First-principles data

When Pb3Bi2Te6 in Fddd is calculated with derived from perturbation theory for the dielectric response (r2SCAN), the largest principal refractive index is 5.92 and the mean Born charge of Bi is 9.85 e.

We ran derived from perturbation theory for the dielectric response (r2SCAN) on TlBiTe2 in Fd-3m and found that its largest principal refractive index is 5.03 and its mean Born charge of Bi is 7.24 e.